DFT results

According to harmonic transition-state theory on RPBE//rev-vdW-DF2, SiSiSi* → Si2* + Si* on Rh(211) (remark: an adsorbate's atoms are at most weakly bonded to each other; the barrier may be too low, as DFT didn't follow the whole path) has a log10 of the forward rate constant in s⁻¹ (200 °C) of 7.1, a log10 of the forward rate constant in s⁻¹ (300 °C) of 8.1, a log10 of the forward rate constant in s⁻¹ (400 °C) of 8.8 and a log10 of the backward rate constant in s⁻¹ (300 °C, per site at unit coverages) of 6.1. According to ωB97M-V//ωB97X-D3(BJ), gaseous RuOCl3 (name: trichlorooxoruthenium) has a ground-state spin multiplicity of 2. According to r2SCAN-D4//ωB97X-D3(BJ), the electron-capture-induced dissociation of vapor-phase Mo(NH2) into NH2 and Mo⁻ (remark: not checked against measurements; a structure keeps a stray imaginary mode) has a thermochemical threshold energy at 0 K of 2.27 eV. At the r2SCAN level, an O atom (neighbours Ga at 1.86 Å (which has 4 O), Zn at 2.02 Å (4 O), Zn at 2.08 Å (4 O), Zn at 2.17 Å (4 O); 2.56 Å from the defect) at an O vacancy (charge +2; the missing O was bonded to 1 In and 2 Ga; nearest metals Ga at 2.4 Å, Zn at 2.7 Å, Ga at 2.7 Å, In at 2.8 Å and Zn at 2.8 Å) in a-InGaZnO4 (cooling rate 3 K/ps) (remark: such values missed their lab check; a learned potential made the glass) shows a quadrupole coupling C_Q of ¹⁷O of 3.15 MHz and a field-gradient asymmetry η of 0.66. According to r2SCAN+rVV10, one Zr atom on free-standing monolayer 1H-MoS2 with a 21.8° tilt boundary of pentagons and heptagons, with S-S bonds (remark: not checked against measurements; a trap on the path costs more to leave; leaving the opening costs more) has a barrier to pass through the sheet from where it lands of 0.06 eV. According to LC-ωPBE-D3(BJ)/SMD//B3LYP-D4, the Ge-H cleavage reaction between F⁻(aq) and the GeH(SiH3)(OH)-H cluster model of SiGe (with 3 extra explicit water molecules and 1 M etchant, via an associative route other than the lowest route identified) (remark: this method missed its lab check; rough, as a constrained structure stands in for a saddle; ωB97M-V's barriers for Ge and SiGe are far above those from measured etch rates) has a Gibbs energy barrier at 25 °C (largest rise from the reactants or any minimum reached first) of 156.9 kJ/mol. According to r2SCAN-D4//ωB97X-D3(BJ), the gas-phase dissociative electron attachment e⁻ + LaCp2 → LaCp⁻ + Cp (remark: not checked against measurements) has a thermochemical threshold energy at 0 K of 3.44 eV. At the r2SCAN on r2SCAN+rVV10 geometries level, a Mo atom (in CH3Cl3MoO; bonded to O and 3 Cl, and to 2 O of the surface) of the adsorbed product of the step O-MoCl4* + MeOH → O-MoCl3(OMe)* + HCl (earlier: MoCl5 binds at O-H and loses Cl as HCl) on low-cristobalite SiO2 (101) facet terminated by single silanols at 4.9/nm² (areal coverage of 0.61 per square nanometer) (remark: the product may have lower forms) shows a Bader charge of Mo (ground state) of 2.34 e, a Bader charge of Mo (with the core hole, counting its charge) of 2.06 e, a local spin moment of Mo (ground state) of 0.83 μB, a local spin moment of Mo (with the core hole) of 0.72 μB and an adsorbate's gain of Bader electrons with the core hole (which overstates the charge transfer) of 0.37. At the r2SCAN ΔSCF on r2SCAN+rVV10 geometries level, a C atom (in C6H18N3Ti; bonded to 3 H and N; one of 6 alike) of the adsorbed product of the step Ti(NMe2)4 → Ti(NMe2)3* + NMe2* on bare W(110) surface (areal coverage of 0.88 per square nanometer) (remark: not checked against measurements; the product may have lower forms) shows a core-level C 1s binding-energy shift (relative to C bonded to 3 H and N in gaseous Ti(NMe2)4, after adding the adsorbate-free surface's work function) of -0.69 eV, an initial-state part of the C 1s shift (relative to C bonded to 3 H and N in gaseous Ti(NMe2)4, after adding the adsorbate-free surface's work function) of 1.50 eV and a final-state (screening) part of the C 1s shift (relative to C bonded to 3 H and N in gaseous Ti(NMe2)4, after adding the adsorbate-free surface's work function) of -2.19 eV. According to RPBE//rev-vdW-DF2, MoO2(CH3)Cl* → MoO2Cl* + CH3* on Mo(111) (remark: this method puts whole depositions too far uphill) has a reaction energy (each species adsorbed separately) of -0.42 eV. At the r2SCAN ΔSCF on r2SCAN+rVV10 geometries level, a surface O atom (bonded to H and 2 Al, and to In of the adsorbate; donating 2 H bonds to O; 0.1 Å above the adsorbate-free surface's top heavy atom) beside intact adsorbed InMe3 on hydroxylated α-Al2O3(0001) surface with 15.3 bridging OH groups per nm² (areal coverage of 0.73 per square nanometer) (remark: its lab check passed, but had no case like this) shows a core-level O 1s binding energy (from the vacuum level of the adsorbate-free surface, calibrated to one measured line) of 535.89 eV, a core-level O 1s binding-energy shift (relative to the substrate's own line) of 1.65 eV, an initial-state part of the O 1s shift (relative to the substrate's own line) of 1.35 eV and a final-state (screening) part of the O 1s shift (relative to the substrate's own line) of 0.30 eV. At the PBE0-D3(BJ)//ωB97X-D3(BJ) level, the Cl⁻ + GaCl(AsH3)⁺ ion-pair channel of gas-phase GaCl2(AsH3) under electron impact (remark: not checked against measurements) shows a thermochemical threshold energy at 0 K of 7.10 eV. At the PBE0-D3(BJ) level, the gas-phase reaction AlH(CH3)I → AlH(CH3) + I (remark: not checked against measurements) shows a reaction enthalpy at 298 K of 349.7 kJ/mol and a reaction entropy at 298 K and 1 bar of 116 J/(mol K). At the ωB97M-V//r2SCAN+rVV10 level, the reaction AsH3 → AsH2* + H* (opening one of the surface's Si-Si bonds) on H-terminated Si(100)-(2×1), one H per surface dimer atom (A = 1.18 nm² per cell) (remark: not checked against measurements) shows a reaction energy (from the separated reactants to the adsorbed products) of -0.53 eV. According to r2SCAN+rVV10, the etch step *Mg + *OH + HBr(g) → *Mg-Br + H2O(g) (HBr turning OH into H2O; once the site has reacted with 1 HBr) on clean (100) facet of MgO (simulation cell of 1.41 nm²) has a highest occupied level of the slab (after the step, with any gaseous product gone, relative to vacuum) of -5.76 eV, a lowest unoccupied level of the slab (after the step, with any gaseous product gone, relative to vacuum) of -2.60 eV and a change in the cell's outward dipole (after the step, with any gaseous product gone, from the surface before the step) of -0.24 e Å. According to r2SCAN-D4//ωB97X-D3(BJ), the gas-phase dissociation PbCl → Pb + Cl (remark: not checked against measurements; an atom's spin-orbit lowering may be too small) has a bond dissociation energy at 0 K of 3.36 eV.